Simulation summary

| crystal | symmetry | theory | calculated band-gap energy [eV] |
|---|---|---|---|
| ZrNb3Os | R3m | MS-PBEl | 0.00 |